DFT (PBEsol) gives Mo (molybdenum) in Im$\bar{3}$m, no. 229 (relaxed shear on the (112) plane in the [$\bar{1}$$\bar{1}$1] direction at a fixed hydrostatic pressure of −2 GPa, stress and strain measured from equilibrium at that pressure) a shear stress based on instantaneous area at a shear strain γ of 19.2% of 15.9 GPa and a shear stress based on instantaneous area at a shear strain γ of 21% of 15.2 GPa.

r²SCAN+rVV10 predicts that the ligand transfer F* + SiHCl(CH3)2 → Cl* + SiHF(CH3)2, which hands Cl to a top Al atom (originally bonded to 5 F) on amorphous AlF3 (1.39 nm² cell) (remark: not checked against measurements; one site of one small amorphous model) has an adsorption energy of the unreacted molecule (negative = exothermic) of -1.16 eV, an energy of reaction between the separated reactants and the separated products of -0.07 eV, an E(adsorbed products) − E(separated reactants) of -0.52 eV and a reaction energy of the product desorption step of 0.46 eV.

ωB97M-V without VV10//ωB97X-D3(BJ) gives gaseous ScCl3(CO) (name: carbonyltrichloroscandium) a μ$_{tot}$ of 2.41 D.

RPBE//rev-vdW-DF2 predicts that the reaction (CH3)3CN* → CH3C(CH2)(CH3)N* + H* on Si-terminated hexagonal MoSi2(10-11) (remark: the surface itself rearranges) has a forward barrier E$_{a}$,fwd, referenced to the adsorbed reactant of 2.03 eV.

r²SCAN+rVV10 on rescaled r²SCAN geometries gives an O interstitial defect (O$_\text{i}$) in Zr (zirconium) in P6$_{3}$/mmc, no. 194 (H$_{2}$O/H$_{2}$ atmosphere at 1 bar per gas, in the absence of compound formation) (remark: the same calculation in r2SCAN missed its lab check on heats of solution; beyond the dilute limit, so only a formal value) a log10 of the oxygen solubility (atoms per host atom) at 100 °C of 50.3, a log10 of the oxygen solubility (atoms per host atom) at 400 °C of 27.0 and a log10 of the oxygen solubility (atoms per host atom) at 800 °C of 16.3.

HSE06 on r²SCAN geometries predicts that an O atom (bonded to 1 In, 1 Ga and 2 Zn; 3.04 Å from the defect) at an O vacancy (charge 0; the missing O was bonded to 1 In and 3 Zn; nearest metals Zn at 1.7 Å, Zn at 1.9 Å, In at 2.0 Å, Zn at 2.5 Å and Ga at 3.5 Å) in glassy InGaZnO$_{4}$ (remark: such values missed their lab check; a learned potential made the glass; it may ionize in a larger cell) has a ¹⁷O C_Q of -2.72 MHz.

harmonic transition-state theory on optB88-vdW//rev-vdW-DF2 gives HCN* ⟶ CH* + N* at the Al-terminated (110) facet of γ-phase TiAl (remark: the same calculation in rev-vdW-DF2 missed its lab check on barriers) a decadic logarithm of the forward rate coefficient in s⁻¹ at 200 °C of 7.6, a decadic logarithm of the forward rate coefficient in s⁻¹ at 300 °C of 8.6, a decadic logarithm of the forward rate coefficient in s⁻¹ at 400 °C of 9.3, a log10 of the reverse rate coefficient in s⁻¹ per surface site at 300 °C, for unit coverages of the reacting species of -3.4 and a log10 of the reaction probability per gas-surface collision at 300 °C of 0.0.

transition-state theory on r²SCAN+rVV10 predicts that the reaction [C2F3O2]* + Mo(CO)6 → [C2F3O2]Mo(CO)5* + CO at a full inhibitor layer of CF3COOH (bound by CF3COOH + OH* → C2O2F3* + H2O; 3.4 per nm²) on non-crystalline SiO$_{2}$ with 4.1 surface OH groups per square nanometer (at a gas pressure of 10 Pa, in a 1.45 nm² simulation cell) (remark: not checked against measurements; an unconfirmed saddle; one patch of a glass that a learned potential made; the slab has a lower form; with estimated vibrations) has an activation energy for reaction out of the adsorbed state from the Arrhenius equation at 250 °C of 1.41 eV, a log10(A / s⁻¹) for the reaction from the adsorbed state at 250 °C of 12.8, a log10 k$_{fwd}$ (k$_{fwd}$ in s⁻¹, adsorbed reactant) at 250 °C of -0.8, a log10 of the rate constant of the reverse reaction in s⁻¹ at 250 °C of 9.0 and a decadic logarithm of the reaction probability per incident molecule at 250 °C of -12.3.